Crystal	Symmetry	Method	Volume [Å³ per atom]
Ca₂Zn₅Al₂	P4/mmm, no. 123	r²SCAN	19.6
TaPd₅Zn₄	P4/mmm, no. 123	HSE	14.5